At the DFT-LDA level, a freestanding sheet of Fe2PBr in P4mm, #99 (1 layer) (remark: doubtful: it includes the strain energy of another functional's geometry) shows a ΔH_f of 0.00 eV per atom.

At the rSCAN level, Mg2Cd2CaZnO6 in Cm, #8 (remark: doubtful: it includes the strain energy of another functional's geometry) shows a ΔH_f of -2.13 eV per atom.

According to PET-OMat-S (machine-learned potential), ordered In0.8Ga0.2Sb in Imm2, #44 has a ΔH_f of -0.11 eV per atom.

According to DFT (PBE), Sn3CdZnSe5 in Cm, #8 has a ΔH_f of -0.42 eV per atom.

According to PET-OMat-S (machine-learned potential), W2CoB2 in Immm has a ΔH_f of -0.46 eV per atom.

At the PW91 level, VSnS4 in C2/m, #12 (remark: doubtful: it includes the strain energy of another functional's geometry) shows a ΔH_f of -0.50 eV per atom.

At the DFT (PBE) level, LaAlO3 in I4/mcm shows a ΔH_f of -3.32 eV per atom. Experimentally, La2Al2O6 (R-3c) has a formation enthalpy of -3588 kJ/mol (298 K).

According to PBE+D3(BJ), a freestanding sheet of HfVTe4 in P2/m, #10 (1 layer) has a ΔH_f of -0.38 eV per atom.